Simulation summary

Formula & System & Theory & Remark & Result \\
\hline
the gas-phase abstraction Ir(MeCp)(chd) + NH2 → Ir(cyclo[CH2CHCHCHCHCH])(MeCp) + NH3 & chd: 1,3-cyclohexadiene & r2SCAN-D4//ωB97X-D3(BJ) & the same calculation in ωB97M-V missed its lab check on activation energies & activation enthalpy at 298 K (from separated reactants, doublet path) -8.4 kJ/mol \\
gas-phase reaction Al(CH3)Br2 → AlBr + CH3Br & - & ωB97M(2)//PBE0-D3(BJ) & the same calculation in ωB97M-V missed its lab check on main-group barriers; the program warned about an electronic state & activation enthalpy at 298 K (one step) 421.0 kJ/mol \\
gas-phase reaction MoO2Br2 + SiF(OH)(OSiH3)2 → MoO(OSiF(OSiH3)2)(OH)Br2 & second reactant: a molecular model of a silanol beside a fluoride; surface modeled: silica & PBE0-D3(BJ)//ωB97X-D3(BJ) & not checked against measurements & activation enthalpy at 298 K (from separated reactants, singlet path) 51.7 kJ/mol \\
gas-phase reaction Si(CH3)3(OC(CF3)(CHC(CF3)(O))) → Hhfac + Si(CH2)(CH3)2 & Hhfac: hexafluoroacetylacetone (enol) & ωB97M-V & this method missed its lab check on main-group barriers; the saddle lies below the separated products & activation enthalpy at 298 K (one step) 296.7 kJ/mol; activation entropy at 298 K and 1 bar (one step) 8 J/(mol K) \\
the gas-phase reaction PH2(NEt2) → PH + HNEt2 & - & r2SCAN-D4//PBE0-D3(BJ) & not checked against measurements; the products need a change of spin & activation enthalpy at 298 K (one step) 197.2 kJ/mol \\
gas-phase reaction TeMe2 + H2O → TeMe(OH) + CH4 & - & CCSD(T)//PBE0-D3(BJ) & not checked against measurements; the barrier from the reactants' complex may be much higher & activation enthalpy at 298 K (one step, from separated reactants) 261.9 kJ/mol \\
gas-phase reaction SiMe(OMe)3 + NH3 → Si(NH2)(OMe)3 + CH4 & - & r2SCAN-D4//PBE0-D3(BJ) & not checked against measurements; the barrier from the reactants' complex may be much higher & activation enthalpy at 298 K (one step, from separated reactants) 191.1 kJ/mol \\
the gas-phase reaction AlHMe2 + HF → AlHMeF + CH4 & - & ωB97M-V//PBE0-D3(BJ) & not checked against measurements; the reactants first form a complex; the barrier from the reactants' complex may be much higher & activation enthalpy at 298 K (one step, from separated reactants) -26.3 kJ/mol; Gibbs energy of activation at 298 K and 1 bar (one step, from separated reactants) 15 kJ/mol; Gibbs energy of activation at 500 K and 1 bar (one step, from separated reactants) 44 kJ/mol; Gibbs energy of activation at 700 K and 1 bar (one step, from separated reactants) 72 kJ/mol \\
the gas-phase silylation SiH3N(CH3)2 + SiH4 → CH3N(CH3)SiH2SiH3 + H2 & - & PW6B95-D3(BJ)//ωB97X-D3(BJ) & not checked against measurements & activation enthalpy at 298 K (from separated reactants, singlet path) 214.0 kJ/mol \\
gas-phase reaction Si(CH3)3(N(CH3)2) + Si(OH)(OSiH3)3 → Si(OH)(CH3)3 + Si(OSiH3)3(N(CH3)2) & second reactant: a molecular model of a lone silanol; surface modeled: silica & ωB97M-V//ωB97X-D3(BJ) & not checked against measurements; part of the path wasn't followed, so the barrier may be higher & activation enthalpy at 298 K (from separated reactants, singlet path) 61.6 kJ/mol \\
the gas-phase reaction Si(OCH3)3(CH2CH2CH3) + HOSiH2OSiH2OH → Si(OCH3)2(CH2CH2CH3)(OSiH2OSiH2OH) + CH3OH & path: proton relay through the neighboring OH; second reactant: a molecular model of a pair of neighbouring silanols; surface modeled: silica & PW6B95-D3(BJ)//ωB97X-D3(BJ) & not checked against measurements; the direct proton transfer may be lower & activation enthalpy at 298 K (from separated reactants, singlet path) 71.2 kJ/mol \\
the gas-phase reaction SiH3(NMe2) + NH3 → SiH3(NH2) + HNMe2 & - & PBE0-D3(BJ) & not checked against measurements; the barrier from the reactants' complex may be much higher & activation enthalpy at 298 K (one step, from separated reactants) 92.1 kJ/mol; activation entropy at 298 K and 1 bar (one step, from separated reactants) -164 J/(mol K) \\
gas-phase reaction HF + Si(NH2)(OSiH3)3 → NH3 + SiF(OSiH3)3 & second reactant: a molecular model of an amino group on oxide; surface modeled: silicon oxynitride & r2SCAN-D4//ωB97X-D3(BJ) & not checked against measurements & activation enthalpy at 298 K (from separated reactants, singlet path) -3.0 kJ/mol \\
gas-phase reaction AlMe2(NEt2) → AlHMe2 + EtN=CHMe & - & CCSD(T)//PBE0-D3(BJ) & not checked against measurements; the saddle lies below the separated products & activation enthalpy at 298 K (one step) 144.8 kJ/mol \\
gas-phase reaction AlCl2(OiPr) → AlHCl2 + Me2CO & - & ωB97M-V//PBE0-D3(BJ) & not checked against measurements; the saddle lies below the separated products & activation enthalpy at 298 K (one step) 117.5 kJ/mol; Gibbs energy of activation at 298 K and 1 bar (one step) 119 kJ/mol; Gibbs energy of activation at 500 K and 1 bar (one step) 119 kJ/mol; Gibbs energy of activation at 700 K and 1 bar (one step) 119 kJ/mol \\
gas-phase reaction Si(CH3)3(OCH3) + Si(OH)(NH2)3 → Si(CH3)3(OSi(NH2)3) + CH3OH & second reactant: a molecular model of a silanol on nitride; surface modeled: silicon nitride & PBE0-D3(BJ)//ωB97X-D3(BJ) & not checked against measurements & activation enthalpy at 298 K (from separated reactants, singlet path) 101.5 kJ/mol \\
silyl-transfer reaction CoCl2 + SiH4 → Co(SiH3)Cl + HCl in the gas phase & - & PBE0-D3(BJ)//ωB97X-D3(BJ) & not checked against measurements; the saddle lies below the separated products & activation enthalpy at 298 K (from separated reactants, quartet path) 105.7 kJ/mol \\
gas-phase reaction In(iPr-fmd)3 + NH3 → In(NH2)(iPr-fmd)2 + HiPr-fmd & iPr-fmd: N,N'-diisopropylformamidinato & ωB97M-V//PBE0-D3(BJ) & not checked against measurements; the saddle lies below the separated products; the barrier from the reactants' complex may be much higher & activation enthalpy at 298 K (one step, from separated reactants) 0.8 kJ/mol; Gibbs energy of activation at 298 K and 1 bar (one step, from separated reactants) 42 kJ/mol; Gibbs energy of activation at 500 K and 1 bar (one step, from separated reactants) 70 kJ/mol; Gibbs energy of activation at 700 K and 1 bar (one step, from separated reactants) 98 kJ/mol \\
gas-phase reaction Si(CH3)3(N(C(CH3)(NCH(CH3)2))(CH(CH3)2)) → CH3CH(CH3)NC(CH3)NC(CH3)CH3 + SiH(CH3)3 & - & r2SCAN-D4//PBE0-D3(BJ) & the same calculation in ωB97M-V missed its lab check on main-group barriers & activation enthalpy at 298 K (one step) 207.9 kJ/mol \\
gas-phase reaction TeH(vinyl) → Te + C2H4 & - & ωB97M-V//PBE0-D3(BJ) & not checked against measurements; the products need a change of spin & activation enthalpy at 298 K (one step) 134.5 kJ/mol; Gibbs energy of activation at 298 K and 1 bar (one step) 138 kJ/mol; Gibbs energy of activation at 500 K and 1 bar (one step) 140 kJ/mol; Gibbs energy of activation at 700 K and 1 bar (one step) 143 kJ/mol \\
gas-phase reaction HfCl4 + SiF(OSiH3)3 → HfCl3F + SiCl(OSiH3)3 & second reactant: a molecular model of a fluoride; surface modeled: silica & r2SCAN-D4//ωB97X-D3(BJ) & not checked against measurements; another of the model's groups binds in the highest saddle, which may lie too low & activation enthalpy at 298 K (from separated reactants, singlet path) 44.1 kJ/mol \\
gas-phase reaction GaH2(NMe2) → GaH + HNMe2 & - & ωB97M-V//PBE0-D3(BJ) & not checked against measurements & activation enthalpy at 298 K (one step) 253.2 kJ/mol; Gibbs energy of activation at 298 K and 1 bar (one step) 249 kJ/mol; Gibbs energy of activation at 500 K and 1 bar (one step) 247 kJ/mol; Gibbs energy of activation at 700 K and 1 bar (one step) 245 kJ/mol \\
gas-phase reaction SiH2Cl2 + HF → SiHFCl2 + H2 & - & r2SCAN-D4//PBE0-D3(BJ) & not checked against measurements; the barrier from the reactants' complex may be much higher & activation enthalpy at 298 K (one step, from separated reactants) 104.8 kJ/mol \\
gas-phase reaction Si(NMe2)4 + H2O → Si(NMe2)3(OH) + HNMe2 & - & ωB97M-V//PBE0-D3(BJ) & not checked against measurements; the barrier from the reactants' complex may be much higher & activation enthalpy at 298 K (one step, from separated reactants) 100.0 kJ/mol; Gibbs energy of activation at 298 K and 1 bar (one step, from separated reactants) 148 kJ/mol; Gibbs energy of activation at 500 K and 1 bar (one step, from separated reactants) 181 kJ/mol; Gibbs energy of activation at 700 K and 1 bar (one step, from separated reactants) 213 kJ/mol \\
gas-phase reaction AlH2(NHtBu) → AlH2(NH2) + Me2C=CH2 & - & ωB97M-V//PBE0-D3(BJ) & not checked against measurements & activation enthalpy at 298 K (one step) 309.6 kJ/mol; Gibbs energy of activation at 298 K and 1 bar (one step) 309 kJ/mol; Gibbs energy of activation at 500 K and 1 bar (one step) 308 kJ/mol; Gibbs energy of activation at 700 K and 1 bar (one step) 307 kJ/mol \\
gas-phase reaction Ta(NEtMe)5 → Ta(NHMe)(NEtMe)4 + C2H4 & - & ωB97M-V//PBE0-D3(BJ) & not checked against measurements & activation enthalpy at 298 K (one step) 266.4 kJ/mol; Gibbs energy of activation at 298 K and 1 bar (one step) 268 kJ/mol; Gibbs energy of activation at 500 K and 1 bar (one step) 269 kJ/mol; Gibbs energy of activation at 700 K and 1 bar (one step) 269 kJ/mol \\
gas-phase reaction CH2CHCHCCH2 → CH2CCHCCH + H2 & - & ωB97M(2)//PBE0-D3(BJ) & the same calculation in ωB97M-V missed its lab check on main-group barriers & activation enthalpy at 298 K (one step) 356.3 kJ/mol \\
the gas-phase reaction TiCl3(OEt) → TiHCl3 + MeCHO & - & ωB97M(2)//PBE0-D3(BJ) & not checked against measurements; the saddle lies below the separated products & activation enthalpy at 298 K (one step) 233.6 kJ/mol \\
gas-phase protolysis MoOCl4 + CH3CH(CH3)OH → MoO(CH3CH(CH3)O)Cl3 + HCl & - & PW6B95-D3(BJ)//ωB97X-D3(BJ) & the same calculation in ωB97M-V missed its lab check on activation energies & activation enthalpy at 298 K (from separated reactants, singlet path) -2.9 kJ/mol \\
silyl-transfer reaction In(CH3)3 + SiH2Cl2 → In(SiHCl2)(CH3)2 + CH4 in the gas phase & - & CCSD(T)//ωB97X-D3(BJ) & not checked against measurements; its basis overbinds saddles with such heavy atoms, so the barrier is probably too low & activation enthalpy at 298 K (from separated reactants, singlet path) 140.6 kJ/mol \\
gas-phase reaction Hf(CH3O)(MeCp)2(CH3) + C6H5OH → Hf(OC6H5)(CH3O)(MeCp)2 + CH4 & second reactant: a molecular model of a phenolic hydroxyl; surface modeled: an oxidised carbon mask, or a resist & PBE0-D3(BJ)//ωB97X-D3(BJ) & not checked against measurements & activation enthalpy at 298 K (from separated reactants, singlet path) 25.1 kJ/mol \\
gas-phase reaction B(OMe)3 + HF → BF(OMe)2 + MeOH & - & CCSD(T)//PBE0-D3(BJ) & not checked against measurements; the barrier from the reactants' complex may be much higher & activation enthalpy at 298 K (one step, from separated reactants) 75.5 kJ/mol \\